DFT results

crystal	case	theory	d(Ru–O) [Å]	shortest Ru–Ru bond length [Å]	d_max(Ru–Ru) [Å]	interatomic distance of the Ru-S bond (substrate to adsorbate) [Å]
Ru(0001)-(2×2) with 0.25 ML of O in hcp sites	surface Ru atom (bonded to O and 9 Ru, and to S of the adsorbate; 1.1 Å below the adsorbate-free surface's top heavy atom; one of 2 alike) beside intact adsorbed SO2, coverage 0.99 per nm²	r2SCAN+rVV10	2.05	2.61	2.85	2.28